Computed values

LiNb₇O₁₂ (lithium niobium oxide) (P2₁/c) | r2SCAN | largest atomic moment: 0.14 μB | magnetisation: 0.00 T
Ca-Ni compound CaNi (R3̄m) | r2SCAN (remark: the magnetic order is undecided) | largest atomic moment: 0.17 μB | magnetisation: 0.03 T | size of the spin polarisation at Fermi level: 30 % | lead of parallel spins over the best other order: 0.0 meV per magnetic atom
Mn₂GeSi₄O₁₂ (P1) | r2SCAN+U+rVV10 | largest atomic moment: 4.14 μB | magnetisation: 0.00 T | lead of parallel spins over the best other order: -39 meV per magnetic atom
AgAlF₆ (silver aluminum fluoride) (R3̄) | r2SCAN | largest atomic moment: 1.01 μB | magnetisation: 0.25 T | lead of parallel spins over the best other order: 6 meV per magnetic atom
Zn₄Fe₂O₇ (zinc iron oxide) (C2/m) | r2SCAN+U | largest atomic moment: 3.72 μB | magnetisation: 0.00 T | lead of parallel spins over the best other order: -166 meV per magnetic atom
V₁₃S₁₆ (vanadium sulfide) (P1̄) | r2SCAN | largest atomic moment: 2.16 μB | magnetisation: 0.00 T
V₂W₃O₁₂ (vanadium tungsten oxide) (Pbcn) | r2SCAN (remark: the magnetic order is undecided) | largest atomic moment: 1.45 μB | magnetisation: 0.16 T
Fe-Ni compound Fe₃Ni (P4/mmm) | r2SCAN | largest atomic moment: 3.02 μB | magnetisation: 2.33 T | size of the spin polarisation at Fermi level: 64 % | lead of parallel spins over the best other order: 53 meV per magnetic atom
CrMnFe14Co6Al2 (Pmm2) | r2SCAN (remark: the magnetic order is undecided) | largest atomic moment: 3.27 μB | magnetisation: 1.98 T | size of the spin polarisation at Fermi level: 33 % | lead of parallel spins over the best other order: -20.3 meV per magnetic atom
Sc-Fe-Sn compound ScFe₆Sn₆ (P6/mmm) | r2SCAN | largest atomic moment: 2.70 μB | magnetisation: 0.00 T | size of the spin polarisation at Fermi level: 0.00 % | lead of parallel spins over the best other order: -11 meV per magnetic atom
Co6GeSi (Pmmn) | r2SCAN | largest atomic moment: 1.84 μB | magnetisation: 1.14 T | size of the spin polarisation at Fermi level: 52 % | lead of parallel spins over the best other order: 89 meV per magnetic atom
Nb₄O₅ (niobium oxide) (P4₂/nmc) | r2SCAN | largest atomic moment: 0.17 μB | magnetisation: 0.00 T | lead of parallel spins over the best other order: -13 meV per magnetic atom